Calculated properties

## tantalum dioxide (TaO2) in P63/mmc
LDA results
mean density of states in a window of roughly ±0.2 eV centred on EF: 0.897 states/eV per atom